Simulation summary

## MgRh3In2 in P-3m1, (10-10) surface, 3.9 Å film
r2SCAN+D3(BJ)-ATM results
γ_surf: 2.06 J/m^2

## LaYCu2O2Te2 in P4mm, Sb substituting for Te (site 2 of 2), 1 in 8
r2SCAN+rVV10 results
computed largest gap near EF: 1.273 eV
computed ε(lowest unoccupied) − ε(highest occupied): 0.000 eV

## YCoSn in Pnma, (100) surface, 10.8 Å film
HSE results
remark: doubtful: it includes the strain energy of another functional's geometry
γ_surf: 1.47 J/m^2

## Rh3Ga2Al2 in R-3m, (0001) surface, 6.7 Å film
HISS+SOC results
work function φ: 4.54 eV

## monoclinic Ag2CO3, substitutional lutetium on the silver site (Lu_Ag), 1 in 12
GGA-PBEsol results
computed largest gap near EF: 0.953 eV
computed ε(lowest unoccupied) − ε(highest occupied): 0.953 eV
experimental value: undoped Ag2CO3 (monoclinic, P21/m): band gap 2.5 eV

## Sr2MgGa3Sn4 in P-4m2, neutral tin monovacancy (V_Sn) (site 3 of 3), 30-atom cell
r²SCAN results
remark: doubtful: a label or description may not fit the structure that was computed
electronic DOS in a window of about ±0.4 eV centered on the Fermi energy: 0.385 states/eV per atom

## Mg4PtSi2 in R-3m, (11-20) surface, 8.8 Å film
r²SCAN results
γ_surf: 0.97 J/m^2

## Hf2CSn in R3m, (11-20) surface, 4.9 Å film
HSE results
electronic DOS in a window of about ±0.2 eV centered on the Fermi energy: 0.453 states/eV per atom